{"compound": "lanthanum tristannide (100) [Pm-3m]/calcium oxide (100) [Fm-3m] stack", "method": "r²SCAN+rVV10 with HSE06 band edges", "remark": "this method failed a lab check: a barrier's change between two metals on one substrate", "electron barrier [eV]": 1.86, "hole barrier [eV]": 3.45}
{"compound": "intermetallic Re20Zn3Al7", "space_group": "#65", "method": "r2SCAN", "volume [Å³/atom]": 14.2}
{"compound": "In0.375Al0.625P0.9375Sb0.0625/ZnS0.25Te0.75 on In0.3125Ga0.6875As(110)", "method": "HSE06 + SOC", "remark": "this method failed a lab check: barrier for electrons", "electron barrier from the first layer into the second [eV]": 0.188}
{"compound": "Pm-3m BaZrO3(100) on Fd-3m Ge(110), fit 4", "method": "r²SCAN+rVV10 with HSE06 band edges", "valence offset (film less substrate) [eV]": -2.72, "conduction offset (film less substrate) [eV]": 1.29}
{"compound": "zirconium disulfide (0001) [P-3m1]/thallium bromide (110) [Pm-3m] interface", "method": "r²SCAN+rVV10 with HSE06 band edges", "valence offset (film less substrate) [eV]": -1.06, "conduction offset (film less substrate) [eV]": -1.24}
{"compound": "Ga0.75Al0.25N/Ga0.875Al0.125N heterojunction on GaN(0001)", "method": "HSE06 + SOC", "remark": "this method failed a lab check: barrier for holes", "hole barrier from the first layer into the second [eV]": -0.0762}
{"compound": "FeAl3Si2(001) [Pbcn] on a strontium titanate (100) [Pm-3m] substrate", "method": "r²SCAN+rVV10", "shortest distance across [Å]": 1.77, "interface dipole [eV]": 0.447}
{"compound": "lanthanum monotelluride (100) [Fm-3m] on a magnesium oxide (100) [Fm-3m] substrate", "method": "r²SCAN+rVV10", "shortest distance across [Å]": 2.95, "interface dipole [eV]": 0.674}
{"compound": "hafnium digermanide (010) [Cmcm]/strontium titanate (100) [Pm-3m] stack", "method": "r²SCAN+rVV10 with HSE06 band edges", "remark": "this method failed a lab check: a barrier's change between two metals on one substrate", "electron barrier [eV]": 0.164, "hole barrier [eV]": 3.17}
{"compound": "gallium arsenide (110) [F-43m]/SiGe(110) [F-43m] interface", "method": "r²SCAN+rVV10 with HSE06 band edges", "valence offset (film less substrate) [eV]": -0.273, "conduction offset (film less substrate) [eV]": 0.0247}
{"compound": "YSc2Te3", "space_group": "P63/mmc", "method": "r²SCAN+rVV10", "density [g/cm³]": 5.85, "energy above competing phases [meV/atom]": 61, "cohesive energy [eV/atom]": 4.75, "states at Fermi level [per eV per atom]": 0.41}
{"compound": "aluminum(100) [Fm-3m]/calcium titanate (010) [Pnma] stack", "method": "r²SCAN+rVV10 with HSE06 band edges", "remark": "this method failed a lab check: a barrier's change between two metals on one substrate", "electron barrier [eV]": 0.235, "hole barrier [eV]": 3.69}
{"compound": "Zr2InN(0001) [P6_3/mmc] on a strontium stannate (001) [Pnma] substrate", "method": "r²SCAN+rVV10", "shortest distance across [Å]": 2.11, "interface dipole [eV]": 1.04}
{"compound": "calcium fluoride (111) [Fm-3m]/aluminum phosphide (111)B [F-43m] interface, lattice match 3", "method": "r²SCAN+rVV10 with HSE06 band edges", "valence offset (film less substrate) [eV]": -4.52, "conduction offset (film less substrate) [eV]": 2.71}
{"compound": "P42/mnm TiO2(100) on Pca21 Bi2MoO6(110)", "method": "r²SCAN+rVV10", "work of separation [J/m²]": 0.688, "shortest distance across [Å]": 1.79, "interface dipole [eV]": 1.18}
{"compound": "ScSi on InGaAs2(001)", "method": "r2SCAN", "interface energy [J/m²]": -0.652}